Calculated properties

We ran r2SCAN on a (101)-oriented C4 F1 Th5 surface (No. 12) and found that its surface energy σ is 1.16 J/m2. We ran r2SCAN+rVV10 on a (111)-oriented Bi2 Mg1 Sn1 surface (No. 122) and found that its surface energy σ is 0.54 J/m2. We ran r2SCAN on a (100)-oriented Al1 Ge1 O5 Y1 surface (No. 55) and found that its surface energy σ is 1.56 J/m2. When a (105)-oriented Ge2 Os2 Th1 surface (No. 139) is calculated with PBEsol, the surface energy σ is 1.64 J/m2. When a (110)-oriented Bi5 Cd2 In1 surface (No. 8) is calculated with r2SCAN+rVV10 (remark: perhaps lowered by a distortion), the surface energy σ is 0.43 J/m2. When a (101)-oriented Ga1 Hg1 In1 S4 surface (No. 82) is calculated with r2SCAN, the surface energy σ is 0.45 J/m2. When a (20-21)-oriented Pd1 Pr1 Sn1 surface (No. 189) is calculated with r2SCAN, the surface energy σ is 1.10 J/m2. When a (111)-oriented Gd5 O12 Y3 surface (No. 24) is calculated with r2SCAN, the surface energy σ is 1.03 J/m2. We ran r2SCAN on a (311)-oriented Hf1 Ti2 surface (No. 63) and found that its surface energy σ is 2.05 J/m2. When the (100) surface of C2ONSF (Pca21) is calculated with r2SCAN+rVV10, the surface energy σ is 0.12 J/m2. When a (100)-oriented epsilon-Cu15Si4 surface is calculated with r2SCAN, the surface energy σ is 1.62 J/m2. We ran r2SCAN on the (110) surface of In2AlN3 (Cmc21) and found that its surface energy σ is 1.77 J/m2.